r2SCAN+rVV10 predicts that the fcc aluminum(111)/hexagonal perovskite Ba5Nb4O15(0001) interface (remark: this method failed a lab check: work of separation) has an interfacial work of separation of 0.895 J m⁻². r2SCAN+rVV10 gives the cubic scandium trialuminide (100)/monoclinic V2Se9(110) interface (remark: this method failed a lab check: work of separation) an interfacial work of separation of 1.65 J m⁻². r2SCAN+rVV10 gives the orthorhombic yttrium borate (100)/hexagonal molybdenum diselenide (0001) interface an interfacial work of separation of 0.453 J m⁻², a shortest film–substrate distance of 2.91 Å and an interfacial dipole of 0.0261 eV. r2SCAN+rVV10 gives the spinel zinc thioaluminate (100)/monoclinic bismuth vanadate (010) interface an interfacial work of separation of 1.14 J m⁻², a shortest film–substrate distance of 1.85 Å and an interfacial dipole of 1.29 eV. r2SCAN+rVV10 gives the rhombohedral gallium fluoride (10-14)/rhombohedral LaSb5O12(10-14) interface an interfacial work of separation of 0.888 J m⁻², a shortest film–substrate distance of 1.81 Å and an interfacial dipole of 2.05 eV. r2SCAN+rVV10 gives the hexagonal lanthanum(0001)/tetragonal zinc germanium arsenide (101) interface (remark: this method failed a lab check: work of separation) an interfacial work of separation of 2.17 J m⁻². r2SCAN+rVV10 gives the monoclinic ditellurium pentoxide (001)/tetragonal AlInAs2(100) [zincblende (110)] interface an interfacial work of separation of 1.18 J m⁻² and a shortest film–substrate distance of 1.74 Å. r2SCAN+rVV10 predicts that P42/nmc ZrO2(001) on P63/mmc MoTe2(0001), fit 2 has an interfacial work of separation of 0.295 J m⁻², a shortest film–substrate distance of 3.29 Å and an interfacial dipole of 0.0759 eV.